Simulation summary

RPBE on r2SCAN+rVV10 geometries gives a shorted capacitor of polar (Pca21) ZrO2 (111) between Rh(111) electrodes (6 cation planes thick, fcc Rh strained to fit the film, abrupt single-domain model, polarization counted from cubic fluorite) (remark: the same calculation in r2SCAN+rVV10 missed its lab check; includes any change in the interface's bonding) a change in the electron barrier on polarization switching (pointing away from the electrode minus toward it) of -0.11 eV.

hybrid DFT (HSE06) predicts that Mg-Si co-doped wurtzite Al0.75Sc0.25N with 8.33% Mg and 8.33% Si on the cation sites (fully relaxed, single Al28Sc12Si4Mg4N48 SQS) (remark: this method missed its lab check) has a calculated band gap (counting any defect levels) of 4.03 eV.

DFT (r2SCAN) gives a Ga atom (bonded to 4 O; 3.76 Å from the defect) at an O vacancy holding one H (charge +1; as H on metal; the missing O was bonded to 2 In and 1 Zn; nearest metals In at 2.1 Å, In at 2.1 Å, Zn at 2.7 Å, Zn at 3.6 Å and Zn at 3.6 Å) in InGaZnO4 (amorphous, low density, 5.53 g/cm³) (remark: such values missed their lab check; a learned potential made the glass) a quadrupole coupling C_Q of ⁷¹Ga of 19.4 MHz and a field-gradient asymmetry η of 0.47.

DFT (r2SCAN) predicts that an O atom (bonded to 2 Ga and 1 Zn; 3.55 Å from the defect) at an O vacancy (charge +2; the missing O was bonded to 1 In and 2 Ga; nearest metals Ga at 2.0 Å, In at 2.4 Å, Ga at 2.6 Å, Zn at 2.6 Å and In at 3.2 Å) in amorphous mixed oxide of indium, gallium and zinc in the atomic proportions 1:2:1 (remark: such values missed their lab check; a learned potential made the glass; includes a lasting rearrangement of the glass) has a quadrupole coupling C_Q of ¹⁷O of 5.22 MHz and a field-gradient asymmetry η of 0.45.